Simulation summary

r2SCAN shifted to the HSE06 gap run on BaZnSiO4 [P63] finished: long-wavelength index of refraction = 1.70, electronic contribution to the dielectric constant = 2.89, real refractive index (589 nm) = 1.72, double refraction at long wavelengths = 0.014, double refraction for 589 nm light = 0.015, Abbe value = 57
r2SCAN shifted to the HSE06 gap run on KCu3O2(AsO4)2 [C2/m] finished: long-wavelength index of refraction = 2.24, electronic contribution to the dielectric constant = 5.00, real refractive index (589 nm) = 2.53, double refraction at long wavelengths = 0.471, double refraction for 589 nm light = 0.725, direct absorption edge (α = 1 μm⁻¹) = 2.47 eV
r2SCAN+rVV10 shifted to the HSE06 gap run on Sr2SbCl [I41/amd] finished: long-wavelength index of refraction = 2.50, electronic contribution to the dielectric constant = 6.26, real refractive index (589 nm) = 2.93, double refraction at long wavelengths = 0.124, double refraction for 589 nm light = 0.008, direct absorption edge (α = 1 μm⁻¹) = 1.43 eV
r2SCAN+rVV10 shifted to the HSE06 gap run on C6H16F2N2O6SU [P-1] finished: long-wavelength index of refraction = 1.61, electronic contribution to the dielectric constant = 2.60, real refractive index (589 nm) = 1.63, double refraction at long wavelengths = 0.068, double refraction for 589 nm light = 0.067, Abbe value = 54
r2SCAN+rVV10 shifted to the HSE06 gap run on C11H12OS2 [P-1] finished: long-wavelength index of refraction = 1.97, electronic contribution to the dielectric constant = 3.87, real refractive index (589 nm) = 2.15, double refraction at long wavelengths = 0.719, double refraction for 589 nm light = 1.050, direct absorption edge (α = 1 μm⁻¹) = 2.96 eV
r2SCAN+rVV10 shifted to the HSE06 gap run on C21H14F2O2 [P-1] finished: long-wavelength index of refraction = 1.86, electronic contribution to the dielectric constant = 3.48, real refractive index (589 nm) = 1.97, double refraction at long wavelengths = 0.520, double refraction for 589 nm light = 0.685, Abbe value = 8.4
r2SCAN+rVV10 shifted to the HSE06 gap run on C6H18Cl4CoN2 [P-1] finished: long-wavelength index of refraction = 1.57, electronic contribution to the dielectric constant = 2.45, real refractive index (589 nm) = 1.58, double refraction at long wavelengths = 0.014, double refraction for 589 nm light = 0.015, Abbe value = 64
r2SCAN+rVV10 shifted to the HSE06 gap run on KLaPo2 [R-3m] finished: long-wavelength index of refraction = 2.59, electronic contribution to the dielectric constant = 6.71, real refractive index (589 nm) = 2.99, double refraction at long wavelengths = 0.185, double refraction for 589 nm light = 0.357, direct absorption edge (α = 1 μm⁻¹) = 2.58 eV
r2SCAN+rVV10 shifted to the HSE06 gap run on ThH2I2 [R-3m] finished: long-wavelength index of refraction = 2.43, electronic contribution to the dielectric constant = 5.88, real refractive index (589 nm) = 2.57, double refraction at long wavelengths = 0.004, double refraction for 589 nm light = 0.010, Abbe value = 12
r2SCAN+U+rVV10 shifted to the HSE06 gap run on Cs2ZnMnCl6 [Fm-3m] finished: long-wavelength index of refraction = 1.83, electronic contribution to the dielectric constant = 3.35, real refractive index (589 nm) = 1.87, Abbe value = 34, direct absorption edge (α = 1 μm⁻¹) = 4.45 eV, calculated absorption onset relative to the band gap = 1.04 eV
r2SCAN shifted to the HSE06 gap run on CsMnRu2O8 [P-1] finished: long-wavelength index of refraction = 2.48, electronic contribution to the dielectric constant = 6.14, real refractive index (589 nm) = 3.95, double refraction at long wavelengths = 0.462, double refraction for 589 nm light = 2.448, direct absorption edge (α = 1 μm⁻¹) = 1.93 eV
r2SCAN shifted to the HSE06 gap run on BaSrGeO4 [P212121] finished: long-wavelength index of refraction = 1.81, electronic contribution to the dielectric constant = 3.28, real refractive index (589 nm) = 1.84, double refraction at long wavelengths = 0.026, double refraction for 589 nm light = 0.028, Abbe value = 49
r2SCAN shifted to the HSE06 gap run on Li3AgZr2S6 [C2/m] finished: long-wavelength index of refraction = 2.64, electronic contribution to the dielectric constant = 6.99, real refractive index (589 nm) = 2.95, double refraction at long wavelengths = 0.184, double refraction for 589 nm light = 0.303, direct absorption edge (α = 1 μm⁻¹) = 1.97 eV
r2SCAN+U shifted to the HSE06 gap run on Rb2MnP4O12 [P21/c] finished: long-wavelength index of refraction = 1.56, electronic contribution to the dielectric constant = 2.44, real refractive index (589 nm) = 1.57, double refraction at long wavelengths = 0.017, double refraction for 589 nm light = 0.018, Abbe value = 76
r2SCAN shifted to the HSE06 gap run on K2SiTe3O12 [R-3m] finished: long-wavelength index of refraction = 1.81, electronic contribution to the dielectric constant = 3.29, real refractive index (589 nm) = 1.85, double refraction at long wavelengths = 0.070, double refraction for 589 nm light = 0.076, Abbe value = 31
r2SCAN shifted to the HSE06 gap run on Tl2CuF8 [C2/m] finished: long-wavelength index of refraction = 1.71, electronic contribution to the dielectric constant = 2.91, real refractive index (589 nm) = 1.75, double refraction at long wavelengths = 0.063, double refraction for 589 nm light = 0.082, direct absorption edge (α = 1 μm⁻¹) = 2.97 eV
r2SCAN+U+rVV10 shifted to the HSE06 gap run on CsSmMnBr6 [P312] finished: long-wavelength index of refraction = 1.74, electronic contribution to the dielectric constant = 3.04, real refractive index (589 nm) = 1.78, double refraction at long wavelengths = 0.014, double refraction for 589 nm light = 0.017, Abbe value = 30
r2SCAN+rVV10 shifted to the HSE06 gap run on C20H14N4 [P-1] finished: long-wavelength index of refraction = 1.94, electronic contribution to the dielectric constant = 3.78, real refractive index (589 nm) = 2.09, double refraction at long wavelengths = 0.471, double refraction for 589 nm light = 0.630, Abbe value = 4.8
r2SCAN+rVV10 shifted to the HSE06 gap run on Rb4RhSbCl12 [P4/mmm] finished: long-wavelength index of refraction = 1.91, electronic contribution to the dielectric constant = 3.66, real refractive index (589 nm) = 1.68, double refraction at long wavelengths = 0.058, double refraction for 589 nm light = 0.074, direct absorption edge (α = 1 μm⁻¹) = 1.40 eV
r2SCAN+rVV10 shifted to the HSE06 gap run on Tl3Bi2TiTe6 [C2/m] finished: long-wavelength index of refraction = 3.98, electronic contribution to the dielectric constant = 15.8, real refractive index (589 nm) = 4.79, double refraction at long wavelengths = 0.195, double refraction for 589 nm light = 0.512, direct absorption edge (α = 1 μm⁻¹) = 1.14 eV
r2SCAN+rVV10 shifted to the HSE06 gap run on C12H14CuN4O5 [C2] finished: long-wavelength index of refraction = 1.74, electronic contribution to the dielectric constant = 3.03, real refractive index (589 nm) = 1.78, double refraction at long wavelengths = 0.242, double refraction for 589 nm light = 0.260, Abbe value = 25
r2SCAN shifted to the HSE06 gap + spin-orbit coupling run on RbKZnPb [Amm2] finished: long-wavelength index of refraction = 3.45, electronic contribution to the dielectric constant = 11.9, real refractive index (589 nm) = 3.67, double refraction at long wavelengths = 0.810, double refraction for 589 nm light = 1.921, direct absorption edge (α = 1 μm⁻¹) = 0.81 eV
r2SCAN shifted to the HSE06 gap run on calcium indium sulfide [P4122] finished: long-wavelength index of refraction = 2.42, electronic contribution to the dielectric constant = 5.84, real refractive index (589 nm) = 2.67, double refraction at long wavelengths = 0.007, double refraction for 589 nm light = 0.033, direct absorption edge (α = 1 μm⁻¹) = 2.00 eV
r2SCAN+rVV10 shifted to the HSE06 gap run on C38H30Cl2O2P2Ru [P-1] finished: long-wavelength index of refraction = 1.83, electronic contribution to the dielectric constant = 3.36, real refractive index (589 nm) = 1.88, double refraction at long wavelengths = 0.137, double refraction for 589 nm light = 0.151, Abbe value = 23
r2SCAN+U shifted to the HSE06 gap run on Fe3Cr2Si3O12 [Cc] finished: long-wavelength index of refraction = 1.93, electronic contribution to the dielectric constant = 3.71, real refractive index (589 nm) = 1.96, Abbe value = 36, direct absorption edge (α = 1 μm⁻¹) = 4.21 eV, calculated absorption onset relative to the band gap = 0.44 eV
r2SCAN shifted to the HSE06 gap + spin-orbit coupling run on Tl3BiSc2S6 [C2/m] finished: long-wavelength index of refraction = 3.09, electronic contribution to the dielectric constant = 9.56, real refractive index (589 nm) = 3.84, double refraction at long wavelengths = 0.078, double refraction for 589 nm light = 0.029, direct absorption edge (α = 1 μm⁻¹) = 1.86 eV
r2SCAN+rVV10 shifted to the HSE06 gap run on C10H14Cl4CoN4 [C2/c] finished: long-wavelength index of refraction = 1.70, electronic contribution to the dielectric constant = 2.89, real refractive index (589 nm) = 1.73, double refraction at long wavelengths = 0.192, double refraction for 589 nm light = 0.205, Abbe value = 33
r2SCAN+U+rVV10 shifted to the HSE06 gap run on FeAuBr4 [P-42c] finished: long-wavelength index of refraction = 2.26, electronic contribution to the dielectric constant = 5.12, real refractive index (589 nm) = 3.02, double refraction at long wavelengths = 0.099, double refraction for 589 nm light = 0.388, direct absorption edge (α = 1 μm⁻¹) = 2.17 eV
r2SCAN+U+rVV10 shifted to the HSE06 gap run on C2H8N2O7V2Zn2 [P21] finished: long-wavelength index of refraction = 1.88, electronic contribution to the dielectric constant = 3.52, real refractive index (589 nm) = 1.92, double refraction at long wavelengths = 0.056, double refraction for 589 nm light = 0.061, Abbe value = 28
r2SCAN+rVV10 shifted to the HSE06 gap run on Ca3Se2S [P-3m1] finished: long-wavelength index of refraction = 2.21, electronic contribution to the dielectric constant = 4.87, real refractive index (589 nm) = 2.30, double refraction at long wavelengths = 0.001, double refraction for 589 nm light = 0.001, Abbe value = 17
r2SCAN shifted to the HSE06 gap run on CuPdSbSe3 [P212121] finished: long-wavelength index of refraction = 4.05, electronic contribution to the dielectric constant = 16.4, real refractive index (589 nm) = 4.19, double refraction at long wavelengths = 0.582, double refraction for 589 nm light = 0.948, direct absorption edge (α = 1 μm⁻¹) = 1.30 eV
r2SCAN shifted to the HSE06 gap run on PbMgSi2O6 [C2/c] finished: long-wavelength index of refraction = 1.84, electronic contribution to the dielectric constant = 3.39, real refractive index (589 nm) = 1.87, double refraction at long wavelengths = 0.055, double refraction for 589 nm light = 0.060, Abbe value = 41